Compound  System  Theory  Remark  Em(O_i) along [-101] [eV]  Em(O_i) along [1-21] [eV]
O diffusion along the coincidence interface of Cu(111) with Ru(0001)  matched at 13:12 surface cells, rotated by 16.1°, Ru strained by -2.7% and -2.7%  DFT (PBEsol)  the same calculation in r2SCAN missed its lab check; an idealized interface  1.05  1.05